| crystal | system | theory | remark | surface energy γ (mean of both faces) [J m-2] | total energy relative to the bulk m-phase (P21/c) [meV per cation] |
|---|---|---|---|---|---|
| vacuum-separated Hf0.5Zr0.5O2 (100) slab containing 8 cation planes and constructed from the tetragonal structure (space group P42/nmc) | indexing cell: 3.6 × 3.6 × 5.2 Å, cation order: alternating Hf/Zr planes, adsorbates: none | one-shot HSE06 on r²SCAN+rVV10 orbitals and geometries | not checked against measurements; it may have no barrier to the lower form; only metastable | 1.54 | 572.2 |